Simulation summary

Formula  Case  Method  Remark  Mean Born effective charge of Hf [e]  Mean Born effective charge of O [e]
tetragonal (P42/nmc) HfO2  clamped to the polar phase's (101) plane at +2% biaxial strain, in its own lowest orientation  r2SCAN+rVV10  the tetragonal cell is distorted, and is tetragonal only on average  5.21  -2.61